cubic purple plague (space group Fm-3m), unsupported 0.64-nm-thick nanosheet with (110) faces, made, 3-atomic-layer-thick film
functional: PBEsol on rescaled r2SCAN geometries
remark: this method missed its lab check on elements' work functions
work function: 4.61 eV

clean Ir(111), band of the symmetric Ta-Cl stretch of Cl bonded to Ir and Ta (one mode per cell) at the reacting site after the step TaCl5 → TaCl4* + Cl*, 1.0 nm² supercell
functional: rev-vdW-DF2
remark: such values missed their lab check in r2SCAN+rVV10; the product may have lower forms
harmonic wavenumber: 301 cm-1

reaction Ni(acac)* → Ni(CH3C(O)CHC(CH2)O)* + H* on Al-terminated Ni2Al3(10-11), acac: acetylacetonate
functional: optB88-vdW//rev-vdW-DF2
remark: this method puts whole depositions too far uphill
reaction energy (each species adsorbed separately): -0.08 eV

3C-silicon carbide, Si-vacancy-assisted migration of Si-site S, path: the lowest for long-range travel, charge 0
functional: DFT-r2SCAN
remark: not checked against measurements
lowest principal value of the saddle's elastic dipole less the ground state's orientation average (positive if it expands the crystal): -11.0 eV
middle principal value of the saddle's elastic dipole less the ground state's orientation average (positive if it expands the crystal): 0.5 eV
highest principal value of the saddle's elastic dipole less the ground state's orientation average (positive if it expands the crystal): 15.9 eV

Pt(111)-(2×2) with 0.25 ML of O in fcc sites, C atom (in C5H4N; bonded to H and 2 C; 3.1 Å above the adsorbate-free surface's top heavy atom; one of 2 alike) of reacted pyridine (split into C5H4N (on O and Pt) and H (on Pt)), adsorbed at an areal density of 0.94/nm²
functional: r2SCAN+rVV10
remark: other products may be lower
bond length C-H: 1.08 Å
shortest bond length C-C: 1.37 Å
longest bond length C-C: 1.40 Å

α-cristobalite SiO₂(101) surface with 4.9 single silanol groups per nm², surface O atom (bonded to H and Si, and to Al of the adsorbate; 0.2 Å above the adsorbate-free surface's top heavy atom) beside intact adsorbed Al(tBu)3, adsorbed at an areal density of 0.61/nm²
functional: HSE06 ΔSCF on r2SCAN+rVV10 geometries
remark: its lab check passed, but had no case like this
core-level O 1s binding energy (from the vacuum level of the adsorbate-free surface, calibrated to one measured line): 539.25 eV
core-level O 1s binding-energy shift (relative to the substrate's own line): 1.30 eV

non-crystalline ZrSiO₄, one H2 molecule, at one cell's bottleneck, in a ring of 3 Zr, 2 Si and 5 O atoms, centred 1.6 Å from the nearest atom of the undisturbed glass, closest contact H to O 1.98 Å
functional: transition-state theory on r2SCAN+rVV10
remark: not checked against measurements; a learned potential made the glass; bonds of the glass change; uncertain by an order of magnitude or more; a real film may be far more permeable
log10 of the permeability in mol/(m s Pa) (that cell's, dilute gas, 25 °C): -30.9
log10 of the permeability in mol/(m s Pa) (that cell's, dilute gas, 200 °C): -24.3
log10 of the permeability in mol/(m s Pa) (that cell's, dilute gas, 400 °C): -20.9
log10 of the permeability in mol/(m s Pa) (that cell's, dilute gas, 900 °C): -17.5

adjacent Nb-on-Mo and C-on-S substitution pair in suspended monolayer 2H-MoS₂
functional: dielectric-dependent range-separated hybrid r2SCAN
remark: a charge is only barely stable
most stable charge with Fermi level in mid gap: -1 e
highest stable charge: 1 e
lowest stable charge: -2 e

monoclinic gallium oxide, S–Mg complex (S_O–Mg_Ga), charge 0, spin 1/2, on the O site with 3 Ga at a mean 1.91 Å and the Ga site with 6 O at a mean 2.00 Å, about C1 symmetry, nucleus: Ga with 5 O at 1.93 to 2.08 Å and 1 S at 2.33 Å, 2.33 Å from the atom with the most spin
functional: PBEsol on HSE06 geometries
remark: this charge is never the stable one
quadrupole coupling eQVzz/h of ⁶⁹Ga: -6.03 MHz
net spin on the atom (in its Voronoi cell): -0.001 electrons

indium phosphide, Fe dopant on an In site, charge -1, spin 2, about D2d symmetry, nucleus: P with 1 Fe at 2.43 Å and 3 In at 2.54 to 2.55 Å, 2.43 Å from the atom with the most spin, mean of 4 alike
functional: r2SCAN on HSE06 geometries
remark: the isotropic part lacks core polarization
isotropic ³¹P hyperfine coupling a: 31.3 MHz
axial ³¹P hyperfine coupling b (A∥ = a + 2b): 2.24 MHz

Si₀.₅Ge₀.₅(100)-2×1 capped with one Cl per dimer atom, etch step (*Si)GeCl3 + Cl(g) → *Si• + GeCl4(g) (Cl• breaking the last Ge-Si back bond, from the Ge side; once the site has reacted with 2 Cl2), Ge site with initial d(Ge–Cl) = 2.17, 2.17, 2.17 Å and d(Ge–Si) = 2.52 Å, 1.22 nm² supercell
functional: HSE06-D3(BJ)//r2SCAN+rVV10 with a ωB97M-V cluster correction
remark: r2SCAN+rVV10 missed its lab check on barriers; includes the strain of a crowded layer; one random arrangement of the alloy; semilocal DFT tends to lower or remove radicals' barriers
activation barrier (from the adsorbed state): 0.55 eV
overall barrier (largest rise from any state to a later one, desorption included): 0.55 eV

SnF₄(001) slab, reaction SnI3* + F* → Sn vacancy + SnFI3(g) at a top Sn atom (originally bonded to 6 F), surface unit cell of 1.65 nm²
functional: rev-vdW-DF2//r2SCAN+rVV10
remark: not checked against measurements; a state may be metastable
desorption energy of the etch product: 1.73 eV

an N vacancy with added 2 H near the interface of Al2O3 on GaN(0001), 0.9 Å into the GaN from interface 2, the N face, (000-1), of GaN against Al2O3
functional: HISS
remark: one site in one model; not checked against measurements
binding energy (positive if bound) relative to 2 free H atoms (charge +2 before and after): 5.70 eV
binding energy (positive if bound) relative to 2 free H atoms (charge +1 before and after): 3.84 eV
binding energy (positive if bound) relative to 2 free H atoms (charge 0 before and after): 4.11 eV
binding energy (positive if bound) relative to 2 free H atoms (charge -1 before and after): 4.87 eV
binding energy (positive if bound) relative to 2 free H atoms (Fermi level at mid-gap of GaN): 5.33 eV
binding energy (positive if bound) relative to 2 free H atoms (Fermi level at the CBM of GaN): 4.30 eV

clean Ru(0001), band of the W-F stretch of F bonded to W (one mode per cell) at the reacting site before the step WF5* → WF4* + F* (earlier: WF6 dissociates at its bond to F), 1.0 nm² supercell
functional: DFT-PBEsol
remark: such values missed their lab check in r2SCAN+rVV10
harmonic wavenumber: 671 cm-1

zinc-blende GaP (space group F-43m), Hf on Ga's site, in its lowest form at each charge
functional: DFT-HSE06
remark: not checked against measurements
relaxation volume (charge +1, Fermi level at the valence band top): 13.0 Å³
relaxation volume (charge +1, Fermi level at the conduction band bottom): 9.7 Å³
slope of the formation energy with tensile biaxial strain in the (001) plane (charge +1, Fermi level at the valence band top): -81 meV/%
slope of the formation energy with tensile strain under uniaxial stress along [110] (charge +1, Fermi level at the valence band top): -40 meV/%

cleavage of the Ge–Sn bond by aqueous F⁻ in the GeH₂(OH)-SnH₃ cluster model of GeSn, adduct-free direct pathway, 1 M etchant, 3 added explicit waters
functional: r2SCAN-D4/SMD//B3LYP-D4
remark: this method missed its lab check; the change with temperature is unreliable
log10 of the Eyring rate per bond in s⁻¹ (80 °C, 1 mol/L of etchant): -4.3